CrF₆GaIn (C2) was studied in r²SCAN, where its max. atomic spin moment ms equals 3.320 μB. Within r²SCAN, the S_Cl defect in BaClO₃V (Pnma) (site fraction 1/8) (remark: doubtful: two programs disagree under PBEsol) is found to have a max. atomic spin moment ms of 0.770 μB. Within PBEsol+U+SOC, NaSmSe2 (R-3m) is found to have a max. atomic spin moment ms of 4.940 μB and a highest atom-resolved orbital moment mL in absolute value of 2.828 μB. The neutral V_Br defect in BrSbSr₂ (R3̄m) (28-atom supercell) was studied in r²SCAN, where its max. atomic spin moment ms equals 0.014 μB. Within HSEsol, tetragonal rutile vanadium(IV) oxide is found to have a max. atomic spin moment ms of 1.029 μB. Within r²SCAN, the Re_Mg defect in orthorhombic magnesium silicon nitride (x_Re = 12.5%) (remark: doubtful: differences from other cells or methods may come from unequal k-meshes, smearings or other settings) is found to have a max. atomic spin moment ms of 0.455 μB. Within rVV10, Mn₂Se₃V (Pm) is found to have a max. atomic spin moment ms of 3.249 μB. L12 GaPu₃ (111) (5.1 Å thin film) was studied in GGA-PBEsol (remark: not the ground state; doubtful: differences from other cells or methods may come from unequal k-meshes, smearings or other settings), where its max. atomic spin moment ms equals 5.179 μB. Within HSE, the (110) surface of YZrCo2 (P4/mmm) (6.8 Å film) (remark: doubtful) is found to have a max. atomic spin moment ms of 1.662 μB. Within r2SCAN+rVV10, a nanosheet of CrInS₃ is found to have a max. atomic spin moment ms of 2.926 μB. Within HSE, the (001) surface of CeGaO3 (Pnma) (5.4 Å film) is found to have a max. atomic spin moment ms of 0.980 μB. Within HSE06+D3(BJ), S₄VW (P3̄m1) is found to have a max. atomic spin moment ms of 1.151 μB.